When a (0001) slab of Cs₂Cu₃SnF₁₂ (R-3m, #166) (outermost layer Cs, subsurface 3 F, from the bulk band edges) is calculated with DFT-r2SCAN, the ionization potential (IP) is 6.13 eV. We ran DFT-HSE06 on a (100) slab of TeSe₂ (C2/m, #12) (outermost layer Se, subsurface Te, from the bulk band edges) and found that its ionization potential (IP) is 5.31 eV. We ran DFT-HSE06 on a (001) slab of monoclinic PrSc₃(BO₃)₄ (outermost layer O, subsurface O and B, from the bulk band edges) (remark: 4f levels left out) and found that its ionization potential (IP) is 7.99 eV. We ran r2SCAN+rVV10 on a (120) slab of BeBr₂ (Ibam, #72) (outermost layer Br, subsurface Be₂Br₂, from the bulk band edges) and found that its ionization potential (IP) is 7.30 eV. We ran r2SCAN+U on the (10-1) surface of Sr2FeUO6 (P21/c) (ending in O over O, from the bulk band edges) and found that its ionization potential (IP) is 4.53 eV. When a (100) slab of SrCuV₂O₇ (Pnma, #62) (outermost layer O, subsurface O and V, from the bulk band edges) is calculated with DFT-HSE06, the ionization potential (IP) is 9.69 eV. We ran DFT-r2SCAN on a (010) slab of BiMg₂O₂(PO₄) (Cmcm, #63) (outermost layer 2 O, subsurface P, from the bulk band edges) and found that its ionization potential (IP) is 8.48 eV. We ran DFT-r2SCAN on a (0001) slab of K₃NaP₂O₆F₂ (P-3m1, #164) (outermost layer half a layer of K, subsurface F, from the bulk band edges) and found that its ionization potential (IP) is 5.12 eV. We ran DFT-HSE06 on a (130) slab of BaYCuS₃ (Cmcm, #63) (outermost layer Cu, subsurface Ba, from the bulk band edges) and found that its ionization potential (IP) is 4.58 eV. When a (0001) slab of Al₂(SeO₄)₃ (R-3, #148) (outermost layer Al, subsurface 3 O and 3 O, from the bulk band edges) is calculated with DFT-HSE06, the ionization potential (IP) is 10.41 eV. When a (001) slab of Sr₃CaCu₄O₈ (Pmmm, #47) (outermost layer CuO, subsurface SrO, CuO and CaO, from the bulk band edges) is calculated with DFT-r2SCAN, the ionization potential (IP) is 6.01 eV. When a (31-40) slab of Ba₃InCl₃F₆ (P6₃/m, #176) (outermost layer 2 Cl, subsurface BaCl (out of BaClF₆), 2 F (out of BaClF₆), Ba, Ba, In, 2 Cl, BaClF₄ (out of BaClF₆), 6 F (out of BaClF₆) and Ba, from the bulk band edges) is calculated with DFT-r2SCAN, the ionization potential (IP) is 6.94 eV. We ran DFT-HSE06 on a (10-2) slab of Ca₄Ta₂O₉ (P2₁/c, #14) (outermost layer CaO, subsurface 2 O, from the bulk band edges) and found that its ionization potential (IP) is 6.38 eV. We ran DFT-r2SCAN on a (011) slab of BaMoO₃(SeO₃) (P2₁/c, #14) (outermost layer O, subsurface half a layer of O and O, from the bulk band edges) and found that its ionization potential (IP) is 7.00 eV. We ran DFT-HSE06 on a (021) slab of CaNi₂O₃(O₂) (Pmmn, #59) (outermost layer 2 O, subsurface O, from the bulk band edges) and found that its ionization potential (IP) is 6.68 eV. We ran DFT-HSE06 on a (10-10) slab of DyCo(CN)₆ (P6₃/mmc, #194) (outermost layer 2 N, subsurface Dy, from the bulk band edges) (remark: 4f levels left out) and found that its ionization potential (IP) is 8.83 eV. When a (011) slab of MgAu₂F₈ (P2₁/c, #14) (outermost layer F, subsurface F, Au, F and F, from the bulk band edges) is calculated with DFT-HSE06, the ionization potential (IP) is 10.84 eV. We ran DFT-r2SCAN on a (010) slab of BaCa₂Ge₃O₉ (P-1, #2) (outermost layer O, subsurface O, Ba, Ge and O, from the bulk band edges) and found that its ionization potential (IP) is 6.77 eV. When the (001) surface of Ba2GeAs2 (P21/c) (ending in Ge over Ba, from the bulk band edges) is calculated with r2SCAN+rVV10, the ionization potential (IP) is 3.23 eV. When a (10-11) slab of Ba₇Sn(BO₃)₆ (R-3, #148) (outermost layer BO, subsurface BaO₂, from the bulk band edges) is calculated with DFT-HSE06, the ionization potential (IP) is 6.60 eV. When a (10-1) slab of Ca₂MgWO₆ (P2₁/c, #14) (outermost layer O, subsurface O, from the bulk band edges) is calculated with DFT-HSE06, the ionization potential (IP) is 8.03 eV. When a (101) slab of MgZnSe₂ (I-42d, #122) (outermost layer half a layer of Se, subsurface Mg, from the bulk band edges) is calculated with r2SCAN+rVV10, the ionization potential (IP) is 6.27 eV. When the (201) surface of Ag2CrO2(PO4) (C2/m) (ending in Ag2O over 3 O, from the bulk band edges) is calculated with DFT-HSE06, the ionization potential (IP) is 7.21 eV. We ran DFT-HSE06 on the (110) surface of KZn(HPO4)(H2PO4)·H2O (P-1) (ending in H (out of HO) over H (out of HO), O (out of HO), K, O (out of HO) and H2PO, from the bulk band edges) and found that its ionization potential (IP) is 6.69 eV.